| Formula | System | Method | Remark | Charge state stable throughout the bandgap of 4H-SiC [e] |
|---|---|---|---|---|
| carbon substituted for silicon near the interface of SiO2 with the (11-20) face of 4H-SiC | 2.3 Å into the 4H-SiC from interface 1, at a site bonded to 4 C | DFT (r2SCAN) | one site in one model; shallow levels aren't counted | 0.00 |